DFT results

(C6H4O2)(C6I2F4) (P-1) by HSE -> calculated bandgap 1.92 eV
EuFeOSe (Cmc21, #36) by r2SCAN shifted to the HSE06 gap -> real part of the refractive index for E ∥ a at 589 nm 3.98, real part of the refractive index for E ∥ b at 589 nm 3.49, refractive index along the c axis at 589 nm 3.46
Mg2Pt3Si5 (Cmc21, #36) by r²SCAN -> Pt 5d PDOS at EF (states/eV/Pt atom) 0.13, Si 3p PDOS at EF (states/eV/Si atom) 0.24
Eu2Mo4O15 (P-1) by r²SCAN -> valence band edge splitting ΔEv between spin channels 0.09 eV, opposite-spin conduction band edge above the CBM 2.35 eV